## BiTeI [P3m1]
r²SCAN+rVV10 results
mass density: 6.68 g cm⁻³
energy relative to competing phases: -31 meV per atom
cohesive energy (E_coh): 2.58 eV atom⁻¹
expt.: density 6.91 g/cm³ (experimental density)

## Ca₃PbSe₄ [#139]
r²SCAN+rVV10 results
mass density: 5.00 g cm⁻³
energy relative to competing phases: 14 meV per atom
cohesive energy (E_coh): 4.48 eV atom⁻¹

## AgOCN [P21/m]
r²SCAN+rVV10 results
mass density: 4.44 g cm⁻³
energy relative to competing phases: 241 meV per atom
cohesive energy (E_coh): 4.92 eV atom⁻¹
expt.: density 4.09 g/cm³ (cyanate)

## LaPd₂Ge [#166]
r2SCAN meta-GGA results
mass density: 8.49 g cm⁻³
energy relative to competing phases: 100 meV per atom
cohesive energy (E_coh): 4.82 eV atom⁻¹
electronic density of states at the Fermi level N(E_F): 0.54 per eV per atom

## GaCrF₆ [#148]
r²SCAN+U results
mass density: 4.21 g cm⁻³
energy relative to competing phases: 1 meV per atom

## LuCuZnIn [#216]
r2SCAN meta-GGA results
mass density: 9.73 g cm⁻³
energy relative to competing phases: 82 meV per atom
cohesive energy (E_coh): 3.35 eV atom⁻¹
electronic density of states at the Fermi level N(E_F): 0.25 per eV per atom

## Bi2HgO4 [C2/m]
r²SCAN+D4 results
mass density: 9.42 g cm⁻³
energy relative to competing phases: 24 meV per atom

## CsRbPd₂Te₄ [#13]
r²SCAN+rVV10 results
mass density: 5.57 g cm⁻³
energy relative to competing phases: 43 meV per atom
cohesive energy (E_coh): 3.27 eV atom⁻¹